Calculated properties

decomposition of surface-bound N(CH$_{3}$)$_{2}$ to surface-bound CH$_{3}$NCH$_{2}$ and hydrogen adatom on Mo(111) by rev-vdW-DF2 (remark: not checked against measurements) → surface reaction energy ΔE, each adsorbate in its own cell -0.30 eV
N₂H₄* → 2 NH₂* on Cp-precovered Ru(0001) (1.3 Cp/nm²), 1.59 nm² cell by optB88-vdW//rev-vdW-DF2 (remark: not checked against measurements) → surface reaction energy ΔE, each adsorbate in its own cell -1.87 eV